{"compound": "alpha-quartz germanium dioxide", "system": "vacancy-P pair (VGe–PGe), charge -1, C1 symmetry, atom: the defect's O, with 1 O and 1 Ge as neighbours", "method": "DFT (r2SCAN)", "remark": "further local modes may be missing", "on-site IFC along the stiffest principal axis (rest of the lattice fixed) [eV/Å²]": 27.6, "on-site force constant along the intermediate principal axis (all other atoms fixed) [eV/Å²]": 17.6, "self-force constant along the softest principal axis with the rest of the lattice frozen [eV/Å²]": 1.91}
{"compound": "gaseous GeCl3(NiPr2)", "system": "name: trichloro(diisopropylamino)germane", "method": "r2SCAN-D4//ωB97X-D3(BJ)", "remark": "not checked against measurements; the ion is at best metastable", "first adiabatic ionization energy [eV]": 7.82}
{"compound": "W/N co-substituted rutile TiO2 (1 Ti-site W and 2 O-site N per 16 f.u.)", "system": "energetically lowest arrangement found, zero-stress geometry, Fmm2, a_rutile ≤ b_rutile (ideal rutile cell)", "method": "DFT (LDA)", "remark": "the same calculation in PBEsol on the r2SCAN+rVV10 structure missed its lab check", "ion-clamped dielectric constant in the a direction": 7.80, "ε_∞ along b": 7.80, "c-axis electronic dielectric constant": 9.16}
{"compound": "3.0×10²¹ cm⁻³ Mn-doped SiC (polytype 4H, P63mc, Si-site dopant fraction 6.25%)", "system": "ordered array of neutral impurities on quasi-cubic (k) sites, 4 nearest-neighbor C, pure host's r2SCAN lattice, local symmetry 3m, spin-orbit coupling neglected", "method": "TASK on r2SCAN geometries", "remark": "not checked against measurements; another form is close in energy, and other methods may prefer it", "magnetic moment per impurity atom [μ_B]": 3, "Mn local moment [μ_B]": 3.30, "magnetic moment on the neighbours of Mn [μ_B]": -0.50}
{"compound": "gaseous Hf(NCO)", "system": "name: (isocyanato)hafnium", "method": "binary-encounter-Bethe (BEB) theory on Hartree-Fock orbitals with an ωB97M-V threshold", "remark": "not checked against measurements; its ionization threshold is unsure", "total ionization cross section at an incident electron energy of 8 eV [Å²]": 0.513, "total ionization cross section at an incident electron energy of 10 eV [Å²]": 1.74, "total ionization cross section at an incident electron energy of 12 eV [Å²]": 2.74, "total ionization cross section at an incident electron energy of 15 eV [Å²]": 4.19}
{"compound": "diamond-cubic Ge", "space_group": "Fd-3m", "system": "Te on Ge's site, in its lowest form at each charge", "method": "hybrid DFT (HSE06)", "relaxation volume in charge state +2 with the Fermi level at the valence band maximum [Å³]": 18.1, "relaxation volume of the defect with charge +2, electron chemical potential at the CBM [Å³]": 34.3, "slope of defect formation energy vs. (001) biaxial tensile strain, charge state +2, Fermi level at VBM [meV/%]": -106, "formation energy change per unit tensile strain under [110] uniaxial stress, q = +2, E_F at the valence band maximum [meV/%]": -52}
{"compound": "a-InGaZnO (In:Ga:Zn = 3:2:1)", "system": "Ga atom (bonded to 4 O; 3.31 Å from the defect) at an O vacancy holding one H (charge +1; as H on metal; the missing O was bonded to 2 In, 1 Ga and 1 Zn; nearest metals Ga at 1.9 Å, Zn at 2.1 Å, In at 2.3 Å, In at 2.7 Å and In at 3.2 Å)", "method": "HSE06 on r2SCAN geometries", "remark": "such values missed their lab check; a learned potential made the glass; the sign means little, as η is near 1", "C_Q(⁷¹Ga) [MHz]": 19.5}
{"compound": "diffusion of the interstitial F along the Σ3 (111)[1-10] symmetric tilt grain boundary in CsCl-type NiAl", "method": "RPBE", "remark": "not checked against measurements; some host atoms leave their sites in the lowest form", "barrier height for diffusive migration along [1-10] [eV]": 0.63, "barrier height for diffusive migration along [11-2] [eV]": 0.63, "minimum migration barrier over directions, relative to the bulk value [eV]": 0.32, "migration barrier in the easiest direction minus the bulk's, plus the segregation energy [eV]": -1.17}
{"compound": "clean Cu(111) surface", "system": "F atom (bonded to I, and to Cu of the surface; F-I 2.13 Å, F-surface Cu 2.12 Å; one of 2 alike) of intact adsorbed IF5, coverage = 1.14/nm2", "method": "RPBE ΔSCF on r2SCAN+rVV10 geometries", "remark": "not checked against measurements; partly dissociated, with a bond stretched by over 18%", "ΔE_B(F 1s) + Φ(adsorbate-free surface), relative to the average over 5 F bonded to I in gaseous IF5 [eV]": -4.97}
{"compound": "clean TiN(100) surface", "system": "ordered monolayer of the sulfonic acid C10H5F17O3S (R-SO3H → RSO3* + ½ H2, R = 1H,1H,2H,2H-perfluorodecyl), 3.74 molecules per square nanometre, with 2 in the computational cell", "method": "rev-vdW-DF2", "remark": "this kind of calculation missed its lab check; such changes were mostly too negative", "work function shift ΔΦ on coating [eV]": 2.24}
{"compound": "clean InP(110)", "system": "reaction Si2H6(g) → SiH3* + SiH3* (dissociative adsorption; SiH3 goes to the In atom and SiH3 to the P atom) at two top atoms that face each other across a trough (bare In and bare P), 1.47 nm² cell", "method": "HSE06-D3(BJ)//r2SCAN+rVV10", "remark": "r2SCAN+rVV10 missed its lab check on barriers", "activation energy E_a measured from the adsorbed state [eV]": 0.81, "E(TS) − E(separated reactants) [eV]": 0.01, "reverse activation energy [eV]": 0.86, "overall energy barrier (largest rise from any state to a subsequent one) [eV]": 0.81}
{"compound": "amorphous In-Zn oxide (In:Zn = 1:2)", "system": "O atom (bonded to 2 In and 2 Zn; 3.57 Å from the defect) at an O vacancy (charge +2; the missing O was bonded to 5 Zn; nearest metals Zn at 2.0 Å, Zn at 2.1 Å, Zn at 2.1 Å, Zn at 2.5 Å and Zn at 2.5 Å)", "method": "DFT (r2SCAN)", "remark": "such values missed their lab check; a learned potential made the glass; includes a lasting rearrangement of the glass", "¹⁷O C_Q [MHz]": 3.59, "asymmetry parameter η of the electric field gradient tensor": 0.40}
{"compound": "silicon-doped InAlP2 (P-4m2) with [Si_In] = 1.4×10²¹ cm⁻³ (12.5% of that sublattice)", "system": "atomically ordered alloy, neutral dopants on a regular lattice, r2SCAN cell of the dopant-free crystal, SOC off", "method": "LAK on r2SCAN geometries", "remark": "not checked against measurements; the sampled k-points may miss some valleys", "Fermi energy measured from the bottom of the conduction band in the dopant-free host with as many added electrons and a uniform neutralizing background [eV]": 0.355}
{"compound": "layered hexagonal (held flat) GaN with Sr on 12.5% of the cation sites and Zr on 12.5% of the cation sites", "system": "stress-free, one quasi-random Ga36Sr6Zr6N48 cell", "method": "DFT (PBEsol)", "remark": "not checked against measurements", "energy referenced to the wurtzite polymorph [meV per formula unit]": 300.0}
{"compound": "ordered Mg0.5Zn0.5Se", "space_group": "P-4m2, no. 115", "system": "N atom occupying a Se lattice site (NSe), chemically ordered alloy", "method": "r2SCAN+rVV10", "unpaired-spin count for q = 0": 1, "unpaired-spin count for q = -1": 0.0}
{"compound": "Si(111) covered with hydrogen except at the reacting site", "system": "band of the bend of SiH bonded to three Si (4 modes per cell) at the reacting site after the step B2H6(g) → BH3* + BH3(g) (at two neighbouring top atoms (bare Si and bare Si)), supercell cross-section 1.2 nm²", "method": "r2SCAN+rVV10", "remark": "the product may have lower forms", "ν̃_harm of the band's lowest-wavenumber component [cm^-1]": 614, "harmonic vibrational frequency of the band's highest mode [cm^-1]": 628}
{"compound": "Ta2AlC", "space_group": "P63/mmc", "system": "Si on Al's site", "method": "optB86b-vdW on r2SCAN geometries", "remark": "not checked against measurements", "solution energy of Si relative to bulk Si and bulk Al [eV]": 0.18}
{"compound": "single Ru adatom on the Ta(110) surface whose outermost layer is one-quarter Sb", "method": "r2SCAN+rVV10", "remark": "this method missed its lab check on metal adatoms; the added element's arrangement is assumed; one such structure, met by chance", "adsorption energy from the free atom, once it has entered or rearranged the surface [eV]": -7.107}
{"compound": "amorphous In-Ga oxide (In:Ga = 1:2)", "system": "O atom (bonded to 3 Ga; 3.61 Å from the defect) at interstitial H (charge -1; as a hydroxyl; nearest metals Ga at 2.3 Å, Ga at 2.5 Å, Ga at 2.5 Å, Ga at 2.6 Å and In at 3.0 Å)", "method": "LAK on r2SCAN geometries", "remark": "such values missed their lab check; a learned potential made the glass; metals trap two of the electrons, and in HSE06 such forms are almost never as stable as charge +1; includes a lasting rearrangement of the glass", "¹⁷O C_Q [MHz]": 4.41}
{"compound": "the reaction CC(CF3)O* → CF3CO* + C* on Ir(100)", "method": "r2SCAN+rVV10//rev-vdW-DF2", "remark": "not checked against measurements", "ΔE of reaction with adsorbates at infinite separation [eV]": -1.04}
{"compound": "polar o-phase (Pca21) Hf0.5Zr0.5O2 (010) film with 6 layers of metal ions and vacuum on both sides", "system": "polar axis c, Hf and Zr in alternate planes, 2×1 cell, bare, doped with 1 Ti for Hf per 53 Å² cell, dopants in the outermost cation layer", "method": "one-shot HSE06 on r2SCAN+rVV10 orbitals and geometries", "remark": "not checked against measurements; the k-mesh can miss a band edge", "IP (surface near the dopants) [eV]": 8.67, "ionization energy at the surface far from the dopants [eV]": 8.84, "depth of the conduction band minimum below the vacuum level of the face near the dopants [eV]": 3.27, "electron affinity of the far surface [eV]": 3.45, "computed electronic band gap (counting any surface states) [eV]": 5.40}
{"compound": "an O vacancy near the interface of amorphous SiO2 on β-Ga2O3(-201)", "system": "5.8 Å into the amorphous SiO2 from interface 2, at a site bonded to 2 Si", "method": "hybrid DFT (HSE06)", "remark": "one site in one model", "net spin polarization N↑ − N↓ in charge state +2 [μ_B]": 0.00, "shortest Si-Si distance across the vacancy in charge state +2 [Å]": 5.41}
{"compound": "monoclinic hafnium oxide", "space_group": "P21/c, no. 14", "system": "Ta-Sc pair (TaHf–ScHf), charge +1, spin 1/2, about C1 symmetry, nucleus: Sc with 7 O at 2.05 to 2.31 Å, part of the defect, 2.19 Å from the atom with the most spin", "method": "PBEsol on HSE06 geometries", "site spin magnetisation (Voronoi-cell integration) [electrons]": -0.009}
{"compound": "reaction SiCl3N(C(CH3)(NCH(CH3)2))(CH(CH3)2)* → iPr-amd* + SiCl3* on Ni/Si-terminated NiSi(010) (axes b < a < c)", "system": "iPr-amd: N,N'-diisopropylacetamidinate", "method": "rev-vdW-DF2", "remark": "this method missed its lab check; a lower, chelated state may have been missed; the path may rise further; only an estimate, as no saddle converged", "activation barrier relative to the adsorbed reactant [eV]": 1.00}
{"compound": "SiH4* → SiH3* + H* on Ru/Si-terminated CsCl-type RuSi(110) with 8.2 Cl/nm² preadsorbed", "system": "cell cross-section 0.97 nm^2", "method": "optB88-vdW//rev-vdW-DF2", "remark": "the same calculation in rev-vdW-DF2 missed its lab check on clean surfaces' barriers; the surface itself rearranges; the layer has a lower arrangement that the search missed; the layer rearranges into a higher form than its reference, and a lower one may exist; the search may have missed a lower arrangement of the layer", "activation barrier relative to the adsorbed reactant [eV]": 0.42}
{"compound": "gas-phase oxygen transfer Ir(Me-amd)(CO)2 + N2O → IrO(Me-amd)(CO)2 + N2", "system": "Me-amd: N,N'-dimethylacetamidinate", "method": "ωB97X-D3(BJ)", "Ir-O distance (new bond, first product) [Å]": 1.79, "Mayer bond order of the new Ir-O bond in the first product": 1.59, "Hirshfeld charge q(Ir) in the first product [e]": 0.28}
{"compound": "amorphous SiOCN with 11% H (modelled as Si40O40N18C10H14)", "system": "reaction Si-O + HBr → Si-Br + H-O of one molecule with one Si-O bond, at one 1.61 Å bond picked as typical, with the attacked Si bonded to 2 O, 1 N and 1 C, and the leaving O to 2 Si at an angle of 152° to the bond", "method": "rev-vdW-DF2 on r2SCAN+rVV10 geometries", "remark": "barely checked against measurements; the glass is a bond-switching model; probably about 0.2 eV too low, to judge by coupled cluster on molecules; the attacked bond doesn't fully break", "relative TS energy ΔE_TS (w.r.t. the gas-phase reactant and guest-free glass) [eV]": 1.82, "activation energy relative to the molecule's lowest-energy state next to the bond [eV]": 2.33}
{"compound": "Br at the Cu(111)/β-Si3N4(0001) coincidence interface", "system": "0.50 nm² of interface per solute atom, surface cell ratio 9:1, relative rotation 0°, residual Si3N4 strain -0.3% / -0.3%", "method": "DFT (PBEsol)", "remark": "not checked against measurements; an idealized interface, with no sites tried inside the Si3N4", "minimum segregation energy over all sites, relative to a substitutional site in bulk Cu (negative if bound) [eV]": -1.32}
{"compound": "substitutionally Si-doped MgZnO2 (Pmc21, 12.5% of Mg sites, 2.6×10²¹ cm⁻³)", "system": "atomically ordered alloy, neutral dopants on a regular lattice, r2SCAN cell of the dopant-free crystal, SOC off", "method": "TASK on r2SCAN geometries", "remark": "not checked against measurements", "rms electron–impurity matrix element times supercell volume at momentum transfer 0.96 Å⁻¹, 1.88 eV from the band edge [eV Å³]": 47}
{"compound": "fluorinated α-Al2O3(0001), with 10.2 F per nm²", "system": "reaction Al(N2H4)* + N2H4(g) → Al(N2H4)2* at a top Al atom (originally bonded to 3 F and 3 O), in a rebuilt form of the surface, 1.37 nm² cell", "method": "HSE06-D3(BJ)//r2SCAN+rVV10", "remark": "not checked against measurements; a state may be metastable; the surface has many rebuilt forms, and lower ones may exist", "reaction energy for uptake of the ligand [eV]": -1.48}
{"compound": "a-InGaZnO (In:Ga:Zn = 2:1:2)", "system": "O atom (neighbours Ga at 1.86 Å (which has 4 O), Zn at 2.00 Å (4 O), In at 2.19 Å (5 O), In at 2.57 Å (4 O); 2.23 Å from the defect) at an O vacancy (charge 0; the missing O was bonded to 2 In and 1 Ga; nearest metals In at 1.5 Å, In at 2.0 Å, Ga at 2.1 Å, Ga at 3.2 Å and Zn at 3.4 Å)", "method": "HSE06 ΔSCF on r2SCAN geometries", "remark": "not checked against measurements; a learned potential made the glass", "E_B(O 1s) − ⟨E_B(O 1s, defect-free film)⟩ [eV]": -0.07}
{"compound": "near-interface V_As in a pseudomorphic Al0.25Ga0.75As/GaAs(001) heterostructure", "system": "6.4 Å into the GaAs from interface 1, site bonded to 4 Ga", "method": "DFT (r2SCAN)", "remark": "one site in one model; the defect moves or rebonds away from this site; not converged with the cell's size; the same calculation in HSE06 missed its lab check", "defect transition level (-1/-3) above E_V of GaAs [eV]": 0.62}